Calculated properties

At the r²SCAN+rVV10//rev-vdW-DF2 level, the surface step NiCl2* + Al* ⟶ AlCl* + NiCl* on Ni2Al3(10-11) terminated by Al (remark: the same calculation in rev-vdW-DF2 missed its lab check; the saddle is only one stage's, and another may be higher; DFT didn't follow the whole path) shows an ETS − EIS, with the reactants adsorbed separately as the initial state of 0.93 eV.
At the TASK on r²SCAN+rVV10 geometries level, 2H-MoS2 (P63/mmc) with a substitutional Re_Mo density of 5.8×10²⁰ cm⁻³ (3.12% of the Mo sublattice) (layered bulk crystal, periodic neutral dopants, pristine r2SCAN+rVV10 cell, no SOC) (remark: not checked against measurements) shows a retained spectral weight (unfolded band, Fermi surface) of 70 %, a fraction of the band's weight on rhenium at the Fermi surface of 12 % and a host band weight on the substitution site before doping (at the Fermi surface) of 2.3 %.
At the r²SCAN ΔSCF level, an added Al atom (bonded to 1 O at 1.82 Å, 1 C at 2.07 Å and 2 Al at 2.74 to 2.78 Å; in the electrode's outer plane) at Al on Ti's site (in the electrode's outer plane) in a stack of Ti3AlC(001)/monoclinic HfO2(001)/Ti3AlC(001) (remark: atoms' shifts narrowly missed their lab check; one small model of the interface; the stack's own moments are left out; the frozen core made Al's shifts 12% off in test molecules) shows an Al 2p CLS vs. the average BE in the defect-free electrode interior of 1.28 eV.
At the DFT (r2SCAN) level, an O atom (bonded to 1 In and 2 Ga; 2.80 Å from the defect) at an O vacancy holding two H (charge 0; as two H on metals; the missing O was bonded to 1 In, 1 Ga and 1 Zn; nearest metals Ga at 1.7 Å, Zn at 2.0 Å, In at 2.6 Å, Zn at 3.0 Å and In at 3.6 Å) in low-density a-InGaZnO4 (ρ = 5.24 g/cm³) (remark: not checked against measurements; a learned potential made the glass; includes a lasting rearrangement of the glass; with the core hole its sign may differ) shows an initial-state contribution to the O 1s binding energy shift from the average over O atoms in the defect-free film of 0.06 eV and an O 1s BE shift (initial state only, same atom, defective minus pristine) of -0.02 eV.
According to hybrid DFT (HSE06), Fe on Ga's site next to P on N's site in wurtzite GaN in P63mc (charge -1, spin 2, about Cs symmetry, nucleus: Ga with 4 N at 1.91 to 1.96 Å, 3.14 Å from the atom with the most spin, mean of 2 alike) (remark: the isotropic part lacks core polarization) has a principal value of A(⁶⁹Ga) closest to zero of 12.5 MHz, a gallium-69 hyperfine parameter along the principal axis of second-strongest coupling of 13.2 MHz and a ⁶⁹Ga principal hyperfine coupling constant (largest in magnitude) of 15.3 MHz.
According to RPBE//rev-vdW-DF2, the surface reaction Co(Me-amd)* -> Co* + Me-amd* on cobalt (0001) (Me-amd: N,N'-dimethylacetamidinate) (remark: the saddle has no imaginary mode on a rigid slab) has a reaction barrier measured from the adsorbed reactant of 0.17 eV.
According to DFT (r2SCAN), an O atom (bonded to 1 In and 3 Zn; 3.47 Å from the defect) at an O vacancy holding one H (charge +1; as H on metal; the missing O was bonded to 1 Ga and 3 Zn; nearest metals Zn at 1.7 Å, Zn at 2.1 Å, Ga at 2.7 Å, Zn at 2.7 Å and Ga at 3.5 Å) in amorphous 1:3:6 indium-gallium-zinc oxide (remark: not checked against measurements; a learned potential made the glass; without the cell's charged background, about 0.2 eV higher per unit of positive charge; with the core hole its sign may differ) has an initial-state contribution to the O 1s binding energy shift from the average over O atoms in the defect-free film of 0.02 eV and an O 1s BE shift (initial state only, same atom, defective minus pristine) of 0.03 eV.
According to HSE06 on r²SCAN geometries, an O atom (bonded to 2 In and 2 Ga; 2.99 Å from the defect) at an O vacancy with one H 3.0 Å away (charge +1; as H on metal; the missing O was bonded to 2 In and 2 Ga; the metals nearest to the vacant site are In at 2.2 Å, Ga at 2.4 Å, Ga at 2.4 Å, In at 2.8 Å and Ga at 3.4 Å) in non-crystalline In-Ga oxide of metal composition In:Ga = 1:1 (remark: such values missed their lab check; a learned potential made the glass) has a ¹⁷O QCC (C_Q) of 3.86 MHz.
At the r²SCAN+rVV10//rev-vdW-DF2 level, SiCl4 adsorbed on Si-terminated ZrSi2(021) (axes c < a < b) (remark: the same calculation in rev-vdW-DF2 missed its lab check on binding energies) shows a harmonic Gibbs free energy of adsorption at 10 Pa and 200 °C of 0.79 eV, a harmonic Gibbs free energy of adsorption at 10 Pa and 300 °C of 1.02 eV and a harmonic Gibbs free energy of adsorption at 10 Pa and 400 °C of 1.25 eV.
According to hybrid DFT (HSE06), an O-vacancy–N complex near the interface of HfO2 on SiO2 on Si(001) (depth 0.1 Å into a-SiO2 above interface 1, the upper Si(001) face) (remark: one site in one model; this method missed its lab check) has an isotropic Si-29 hyperfine coupling constant of the atom with the largest spin density, charge state 0 of -427.2 MHz.
According to r²SCAN ΔSCF on r²SCAN+rVV10 geometries, a surface N atom (bonded to H and Si, and to V of the adsorbate; donating an H bond to N; level with the adsorbate-free surface's top heavy atom) beside the adsorbed product of the step N-H* + VOCl3 → N-VOCl2* + HCl on β-Si3N4(0001) with 6.0 NH2 and 6.0 NH per nm² (coverage 0.67 per nm²) (remark: its lab check passed, but had no case like this; the product may have lower forms; less sure, as electrons probably drifted into a level that the hole pulls down) has a N 1s binding energy (referenced to the vacuum level of the adsorbate-free surface, calibrated to one measured line) of 401.63 eV, a N 1s BE shift from the substrate signal of 1.21 eV and a N 1s core-level shift from the substrate line (final-state part only) of -0.31 eV.
At the r²SCAN on r²SCAN+rVV10 geometries level, a C atom (in C5H7NiO2; bonded to O and 2 C; one of 2 alike) of the adsorbed product of the step Si-H* + Ni(acac)2 → Si-Ni(acac)* + Hacac on H-terminated Si(100)-(2×1) (one H per dimer atom) (adsorbate coverage of 0.85 per nm²) (remark: the product may have lower forms) shows an atoms-in-molecules (AIM) charge on C in the ground state of 0.73 e and an initial-state C 1s CLS range over like atoms (max − min) of 0.05 eV.
According to DFT (LDA), tetragonal (P42/nmc) HfO2 co-doped with 6.25 at.% La and 6.25 at.% P (cation basis) (cell and ions relaxed to zero stress, single Hf28La2P2O64 SQS cell) (remark: not checked against measurements; the tetragonal cell is distorted, and is tetragonal only on average; the cell is held, and may deform if free) has an ε∞ (mean) of 5.01.
According to LAK on r²SCAN geometries, an O atom (bonded to 2 In and 1 Zn; 3.61 Å from the defect) at an O vacancy (charge +2; the missing O was bonded to 1 In, 2 Ga and 1 Zn; nearest metals In at 2.3 Å, Ga at 2.3 Å, Ga at 2.4 Å, Zn at 2.9 Å and Ga at 3.0 Å) in amorphous 3:2:1 indium-gallium-zinc oxide (remark: such values missed their lab check; a learned potential made the glass) has a ¹⁷O QCC (C_Q) of 3.38 MHz.
At the rev-vdW-DF2 level, AlH3(N(CH3)3) adsorbed on Al/Ir-terminated IrAl(110) precovered with 3.9 Al per nm² (surface cell area 1.02 nm²) (remark: this method missed its lab check on clean surfaces; the surface itself rearranges; it may split as it lands) shows an E_ads − E_ads(clean surface), positive if weaker of 1.69 eV.
At the hybrid DFT (HSE06) level, the Sc(Ge) defect in α-GeSe in Pnma (remark: this method missed its lab check) shows a most positive thermodynamically stable charge state of 1 e.
According to PBEsol at r²SCAN's lattice, a vacancy of Te next to interstitial H in zinc-blende CdTe in F-43m (charge +1, C2v symmetry, local vibrational mode: the 2nd highest of 3, a bend or wag of H across its bonds to Cd and Cd) has a vibrational wavenumber in the harmonic approximation using a cell with 64 sites and a single k point of 627 cm^-1.
At the HSE06 on r²SCAN geometries level, a Ga atom (bonded to 4 O; 3.86 Å from the defect) at an O vacancy holding one H (charge -1; as H on metal; the missing O was bonded to 2 Ga and 1 Zn; nearest metals Zn at 1.6 Å, Ga at 1.7 Å, Ga at 1.9 Å, Ga at 3.2 Å and Ga at 3.2 Å) in amorphous 1:4:1 indium-gallium-zinc oxide (remark: such values missed their lab check; a learned potential made the glass; metals trap two of the electrons, and in HSE06 such forms are almost never as stable as charge +1; the sign means little, as η is near 1) shows a ⁷¹Ga QCC (C_Q) of -9.9 MHz.
At the transition-state theory on HSE06-D3(BJ)//r²SCAN+rVV10 with a CCSD(T) cluster correction level, the reaction SnCl2(g) + H* → SnHCl2* (insertion in a surface bond) at a surface Sn atom next to Ge on H-covered Ge(001)-2×1 (2.56 nm² cell) (remark: not checked against measurements) shows a log10 r (r in s⁻¹ per free site), from the gas phase at 1 Torr and 300 °C of -3.4, a log10 r (r in s⁻¹ per free site), from the gas phase at 1 Torr and 400 °C of -2.7, a log10 r (r in s⁻¹ per free site), from the gas phase at 1 Torr and 500 °C of -2.1, a log₁₀ of the first-order rate constant for reaction from the adsorbed state, in s⁻¹, at 300 °C of 1.3, a log₁₀ of the first-order rate constant for reaction from the adsorbed state, in s⁻¹, at 400 °C of 3.0 and a log₁₀ of the first-order rate constant for reaction from the adsorbed state, in s⁻¹, at 500 °C of 4.3.
At the r²SCAN+rVV10 level, AbC CaB-stacked ZrSSe on SnS2, with ZrSSe ordered Se-Zr-S from the bottom (stacking notation starts at the bottom, capitals mark anions, common in-plane lattice imposed on the layers) (remark: not checked against measurements) shows a relative energy with respect to AbC AbC stacking of 80.64 meV per unit cell, a vdW gap d_vdW (atomic plane to atomic plane) of 3.739 Å and a potential step ΔV (upper minus lower vacuum) of -49.6 mV.
At the r²SCAN on HSE06 geometries level, the C(O)-Cu(i) complex in m-HfO2 (charge 0, spin 1/2, on the O site with 4 Hf at a mean 2.20 Å, about C1 symmetry, nucleus: Hf with 6 O at 2.04 to 2.25 Å and 1 C at 2.33 Å, 2.33 Å from the atom with the most spin) shows a spin-up minus spin-down electron count in the atom's Voronoi cell of 0.075 electrons.
At the binary-encounter-Bethe (BEB) theory on G0W0 levels//ωB97X-D3(BJ) level, gaseous nPrOH (name: 1-propanol) (remark: not checked against measurements) shows an electron energy E_max at peak ionization cross section of 78 eV.
According to r²SCAN ΔSCF on r²SCAN+rVV10 geometries, an O atom (in C9H17N2O3Zr; bonded to H and O; donating an H bond to O) of the adsorbed product of the step O-Zr(C5H5)(NMe2)2* + O3 → O-Zr(C5H5)(NMe2)(NMeCH2-OOOH)* (earlier: ZrCp(NMe2)3 binds at O-H and loses NMe2 as HNMe2) on (101) surface of α-cristobalite SiO2 with a single-silanol density of 4.9 nm⁻² (adsorbate coverage of 0.61 per nm²) (remark: its lab check passed, but had no case like this; the product may have lower forms; less sure, as electrons probably drifted into a level that the hole pulls down) has an O 1s binding energy (referenced to the vacuum level of the adsorbate-free surface, calibrated to one measured line) of 539.06 eV, an O 1s BE shift from the substrate signal of 1.09 eV and an O 1s core-level shift from the substrate line (final-state part only) of -0.28 eV.
According to rev-vdW-DF2 with HSE06 band edges, the Zr(Sb) defect in BiSbTe3 in P2/m (atomically ordered alloy, each species in equilibrium with its pure elemental phase) (remark: an unsure finite-size correction; not checked against measurements) has a defect formation energy at mid-gap of -1.76 eV and a favored charge state for the Fermi level at the gap center of 1 e.
At the PBEsol + Kubo-Greenwood level, V randomly substituted for Ru in Ru in P63/mmc (concentration of 3.1 per 100 host sites, no thermal vibrations, isotropic average) shows a ρ0 of 6.4 μΩ cm and a residual electrical resistivity normalized by defect concentration of 2.0 μΩ cm per % of sites.
At the rev-vdW-DF2 level, adsorbed SiH2CH3 on Si/Ti-terminated Ti5Si3(0001) (remark: the program warned about an electronic state) shows a Bader charge on the adsorbate (net) of -0.67 e, a ΔΦ (after minus before adsorption) at one adsorbate per 1.44 nm² of -0.23 eV and a highest harmonic wavenumber of the adsorbate of 3037 cm^-1.
At the DD-PBE0 on HSE06 geometries level, the Na(C) defect in cubic diamond (C) (charge -2, spin 1/2, about C3v symmetry, nucleus: Na with 12 C at 1.86 to 2.57 Å, part of the defect, 1.86 Å from the atom with the most spin) shows a ²³Na quadrupolar coupling constant CQ of 9.67 MHz and a spin-up minus spin-down electron count in the atom's Voronoi cell of 0.052 electrons.
According to r²SCAN+rVV10, the reaction Sr-O + H2 → Sr-H + H-O of one molecule with one Sr-O bond in amorphous SrTiO3 (at one 2.47 Å bond picked for a low product, with the attacked Sr bonded to 8 O, and the leaving O to 1 Ti and 2 Sr at angles of 102° and 117° to the bond) (remark: a learned potential made the glass; other bonds change too; reducing the cations instead may be far more favourable; the attacked bond doesn't fully break; a higher saddle may lie on the way) has a zero-point energy (ZPE) contribution to the transition state energy, referenced to the isolated molecule and the empty glass of 0.10 eV.
According to r²SCAN+rVV10, one Sc adatom on free-standing monolayer h-BN with a four-atom hole (one N and its three neighbours) whose 6 rim atoms each carry one H (at the first-order saddle point of the penetration path) has an out-of-plane distance from the center plane of the sheet of 0.09 Å, a QB(Sc) of 0.63 e, a Hirshfeld magnetic moment of Sc of 0.77 Bohr magnetons, a total magnetisation of 1 Bohr magnetons, a r_min(Sc–H) of 2.24 Å and a r_min(Sc–N) of 2.28 Å.
At the DFT (r2SCAN) level, the 104° asymmetric (2 -3 5)/(-1 0 -1) grain boundary in NiSi (structure type MnP) decorated with O interstitials (156 sites prescreened with a machine-learned potential, this one at rank 19 from the most stable, 0.79 solute atoms per square nanometre) (remark: not checked against measurements; may depend on the cell's size) shows an energy of segregation from the most favourable site in bulk NiSi (negative if exothermic) of -1.20 eV.
At the HSE06 on r²SCAN geometries level, an O atom (bonded to 1 Ga and 3 Zn; 3.56 Å from the defect) at an O vacancy holding one H (charge +1; as H on metal; the missing O was bonded to 1 Ga and 3 Zn; nearest metals Ga at 1.9 Å, Zn at 2.0 Å, Zn at 2.5 Å, Zn at 2.6 Å and Zn at 3.5 Å) in non-crystalline Ga-Zn oxide of metal composition Ga:Zn = 1:2 (remark: such values missed their lab check; a learned potential made the glass; the sign means little, as η is near 1) shows a ¹⁷O QCC (C_Q) of -2.69 MHz.
According to ωB97X-V, the NiCl2 + SiH2Cl2 → Ni(SiHCl2)Cl + HCl silylation transition state in the gas phase (reaction path with spin multiplicity 1) has a magnitude of the imaginary wavenumber of 579 cm^-1, a r_Ni–H (extra reactant–reactant bond) of 1.45 Å, an order of the additional nickel-hydrogen bond between the two reacting species from Mayer analysis of 0.60, a r_Cl–Si (extra reactant–reactant bond) of 2.49 Å, an order of the additional chlorine-silicon bond between the two reacting species from Mayer analysis of 0.45 and a net Hirshfeld charge on the first reactant moiety of -0.11 e.